Calculated properties

* BiCs₃SbBr₉ (P3m1, no. 156): PET-OMAD-S (machine-learned potential) average volume per atom 37.4 Å3/atom
* GeSb2Se2Te2 (Imm2): PET-OMat-S (machine-learned potential) average volume per atom 30.5 Å3/atom
* Co₈RhRu (P3m1, no. 156): PBE average volume per atom 11.6 Å3/atom
* GaInN₂ (P-4m2, no. 115): SevenNet-l3i5+D3(BJ) (machine-learned potential) average volume per atom 13.5 Å3/atom